Computed values

With G0W0 from r2SCAN, we obtain for Rb$_{5}$Li$_{6}$B$_{11}$O$_{22}$ [C2] (r2SCAN-optimized structure) a computed band gap of 7.72 eV.
With PBE+U, we obtain for Ca3Fe2Si3O12 [Ia-3d] a computed band gap of 2.21 eV.